RPBE//rev-vdW-DF2 gives the reaction Ir(MeCp)(cod)* → Ir(cod)* + (MeCp)* on Ir(211) precovered with 1.1 (MeCp) per nm² (1.82 nm² cell, cod: 1,5-cyclooctadiene) a TS energy vs. gas-phase reactant of 0.10 eV. optB88-vdW//rev-vdW-DF2 gives the reaction Pt(CH2CHCH2)2(g) + H2O2(g) → Pt(s) + 2 CH2CCH2(g) + 2 H2O(g) (remark: this method missed its lab check, putting depositions too far uphill) a ΔEel for the reaction of -1.67 eV, a reaction free energy at 200 °C with each gas at 1 bar of -3.41 eV, a reaction free energy at 300 °C with each gas at 1 bar of -3.74 eV and a reaction free energy at 400 °C with each gas at 1 bar of -4.06 eV. ωB97M-V/SMD//B3LYP-D4 with 12 explicit outer waters gives NH₃ binding to [Ba(H₂O)₉]²⁺ in water (giving [Ba(NH₃)(H₂O)₈]²⁺ + H₂O) (remark: this method missed its lab check; the method's mean absolute error on like measurements is 2.5 log units) a log10 of the stability constant at 25 °C of 1.5 and a standard reaction free energy ΔG° at 25 °C of -8.4 kJ mol⁻¹. RPBE ΔSCF on r2SCAN+rVV10 geometries predicts that a C atom (bonded to H and 2 C, and to Cu of the surface) of intact adsorbed hexafluoroacetylacetone (enol) on uncovered (100) face of copper (areal coverage of 0.99 per square nanometer) (remark: its lab check passed, but had no case like this) has a C 1s core-level binding energy (CLBE, Fermi-level reference, aligned to one measured peak) of 284.32 eV. r2SCAN+rVV10 gives the etch step Br2(g) → Br (on a further Ge and a further Ge) + Br (on a further H), with the surface's Ge-Ge and Ge-H parted, which frees HBr (the first reaction of Br2 near the Ge-Ge back bond of (*Ge)(*GeH)2GeH) on hydrogen-terminated germanium (110) with one Ge-H bond per top-layer atom (computational cell spanning 1.36 nm² in the surface plane) (remark: so low a frequency is only rough) a lower limit of the transition-state imaginary vibrational frequency of 56 cm^-1. BEEF-vdW on rev-vdW-DF2 geometries predicts that an ordered monolayer of the sulfonic acid C10H5F17O3S (R-SO3H → RSO3* + H*, R = 1H,1H,2H,2H-perfluorodecyl, H* on a surface anion) on uncoated AlN(101̄0) substrate (remark: not checked against measurements; a small difference, which magnifies errors) has a differential reaction energy per molecule from 2.16 to 2.59 molecules/nm² (negative = favorable) of -6.1 eV and a differential reaction energy per molecule from 2.59 to 3.24 molecules/nm² (negative = favorable) of -6.5 eV. r2SCAN+rVV10 predicts that trimethylsilane adsorbed on the bare Ni(111) surface (molecular adsorption, coverage 1.20 nm⁻²) (remark: at best metastable, as a reacted form is lower in r2SCAN+rVV10) has a shortest nonbonded distance from H of the adsorbed species to Ni of the substrate surface of 2.35 Å. r2SCAN predicts that the complex formed by a Mg dopant on an In site and a Mg dopant on an In site (Mg_In–Mg_In) in c-diindium trioxide (global-minimum configuration found for each charge state) (remark: the pair may not be bound; its two charges lie on unlike sites or axes; not checked against measurements) has a trap level Et − Ev (0/2−) of 0.85 eV, a rate of change with pressure of ET − EV for the (0/-2) level of 2 meV/GPa and a linear pressure coefficient of E_CBM − ε(0/-2) of 32 meV/GPa.